Computed values

1. LaYCu2Hf4N8 (Amm2): vdW-DF3-opt2 calculated band-gap energy 0.3 eV